Simulation summary

formula, space group, case, theory, remark, result, experimental value
PbCdSe2 (lead cadmium selenide), P-6m2, -, DFT (LDA), doubtful, density of states within about 0.2 eV of the Fermi energy 0.049 states/eV per atom, -
intermetallic WMoPt3Al7, P312, "-4.5% biaxial strain in the (11-20) plane, other dimensions held", DFT-PBE, -, density of states within about 0.4 eV of the Fermi energy 0.400 states/eV per atom; strain energy per atom 84.62 meV per atom; direction-averaged in-plane stress σip (positive for tension) -21.95 GPa, -
BaSi2O5, C2/m, -, DFT-PBEsol, -, enthalpy of formation -2.79 eV per atom, BaSi2O5 (Pnma): formation enthalpy -609 kcal/mol (298 K)
h-BN, P63/mmc, +2% biaxial strain in the (0001) plane, rev-vdW-DF2, -, electron band mass 0.52 m0, -
Pb3Zr2TiO9 (lead zirconium titanium oxide), Amm2, -4.5% biaxial strain in the (100) plane, DFT-r2SCAN, -, first-shell Pb bond distance (max.) 2.709 angstrom; strain perpendicular to the (100) plane 3.704 %, -
VSe4 (vanadium selenide), C2/c, -, r2SCAN+D3(BJ), -, enthalpy of formation -0.46 eV per atom, -
Sr2ZrTiO6 (strontium zirconium titanium oxide), Pmm2, -, DFT-PBE, -, volumetric mass density 4.999 g/cm³; ⟨dNN⟩ 2.094 angstrom; unit-cell edge length a 4.060 angstrom; b-axis length 8.034 angstrom; length of lattice vector c 4.179 angstrom; average distance from the Zr site to its 6 nearest neighbors 2.080 angstrom, -
wurtzite AlSb, -, on the lattice of GaSb, MACE-MPA-0 (machine-learned potential), -, K0 54 GPa, "unstrained AlSb (phase not stated): bulk modulus 59.3 GPa (298 K, cubic, from single-crystal elastic constants)"
Mo2S2SeTe, P3m1, -, DFT-PBE, doubtful: it includes the strain energy of another functional's geometry, enthalpy of formation -0.62 eV per atom, -
In5Sc3N8, Cmm2, -0.75% biaxial strain in the (010) plane, DFT-PBEsol, -, unit-cell edge length a 6.943 angstrom; b-axis length 7.048 angstrom; length of lattice vector c 9.730 angstrom; volumetric mass density 5.727 g/cm³; ⟨dNN⟩ 2.116 angstrom; shortest N nearest-neighbour distance 2.085 angstrom, -
intermetallic In2GaBi3, C222, -, PBE+D3(BJ), -, density of states within about 0.4 eV of the Fermi energy 0.362 states/eV per atom, -
CaMg2As2 (calcium magnesium arsenide), P-3m1, "+1.6% biaxial strain in the (0001) plane, other dimensions held", HSE06@PBE, -, calculated lowest direct bandgap 2.161 eV, -